When RhSnRuO6 (P42nm) is calculated with r2SCAN meta-GGA, the magnetisation is 0.12 T and the spin polarisation at Fermi level is 56 %.

When Li₂Cs₃F₆ (No. 139) is calculated with r2SCAN meta-GGA, the magnetisation is 0.057 T and the spin polarisation at Fermi level is -100 %.

We ran r2SCAN meta-GGA on Ni₃MnNb₂ (No. 194) and found that its magnetisation is 0.38 T and its spin polarisation at Fermi level is 30 %.

When C12H16Cl2CuN4O4 (P21/c) is calculated with r2SCAN+rVV10, the magnetisation is 0.030 T.

When Co5Ni3 (Cmmm) is calculated with r2SCAN meta-GGA, the magnetisation is 1.55 T and the spin polarisation at Fermi level is -69 %.

When CaMn6P4 (P-6m2) is calculated with r2SCAN meta-GGA, the magnetisation is 0.030 T and the spin polarisation at Fermi level is 22 %.

When CoMoNb₂ (No. 123) is calculated with r2SCAN meta-GGA, the magnetisation is 0.25 T and the spin polarisation at Fermi level is 56 %.

We ran r2SCAN meta-GGA on Sr3CaAu (Cm) and found that its magnetisation is 0.011 T and its spin polarisation at Fermi level is -2 %.

When CsRbOsF6 (P312) is calculated with r2SCAN meta-GGA, the magnetisation is 0.11 T.

When IrFe₃Ti₄ (No. 123) is calculated with r2SCAN meta-GGA, the magnetisation is 0.11 T and the spin polarisation at Fermi level is 38 %.

We ran r2SCAN+rVV10 on AuPbAg₂Br₈ (No. 10) and found that its magnetisation is 0.038 T and its spin polarisation at Fermi level is 0.0 %.

When ordered Hf₀.₂₅Ti₀.₇₅Zn₂ (No. 156) is calculated with r2SCAN meta-GGA, the magnetisation is 0.34 T and the spin polarisation at Fermi level is -2 %.

We ran r2SCAN meta-GGA on NbNp₃U₂N₆ (No. 12) and found that its magnetisation is 0.61 T and its spin polarisation at Fermi level is 9 %.

When Ca₃Ba₂Si₄ (No. 12) is calculated with r2SCAN meta-GGA, the magnetisation is 0.025 T and the spin polarisation at Fermi level is 15 %.

When Sr3Ru2O7 (I4/mmm) is calculated with r2SCAN meta-GGA, the magnetisation is 0.30 T and the spin polarisation at Fermi level is -84 %.

When Co₄FeTi₃ (No. 123) is calculated with r2SCAN meta-GGA, the magnetisation is 0.84 T and the spin polarisation at Fermi level is 56 %.